First-principles data

## substitutional hydrogen on an oxygen site, H_O, in amorphous indium gallium zinc oxide (In:Ga:Zn = 3:1:1), 21 potential electron traps sampled, Fermi level at the conduction band bottom
HISS results
remark: a learned potential made the glass; not checked against measurements
share of sites whose stable charge is +1: 100 %

## interstitial H in amorphous In2O3 (in cells of 150 atoms), 18 potential electron traps sampled, Fermi level at the conduction band bottom
HSE06 results
remark: a learned potential made the glass; not checked against measurements
share of sites whose stable charge is +1: 100 %